First-principles data

| Crystal | System | Method | Result |
|---|---|---|---|
| intermediate in aqueous H2O2 oxidation of the Ge-Sn bond in the GeH2(OH)-SnH3 GeSn cluster model | 3 further explicit waters, etchant at 1 mol/L, multistep oxidation; at this point: adduct | B3LYP-D4/C-PCM | length of the Ge–Sn bond to the leaving group 2.629 angstrom |
| fourth transition state in the aqueous oxidation of the Ge-Sn bond of GeF3-SnH3 (a cluster model of GeSn) by HO2⁻ | 3 further explicit waters, etchant at 1 mol/L, multistep oxidation; at this point: Sn-O forms, Ge-Sn breaks and Ge-O breaks | B3LYP-D4/C-PCM | length of the Ge–Sn bond to the leaving group 2.820 angstrom; modulus of the imaginary frequency ωi 73 cm-1 |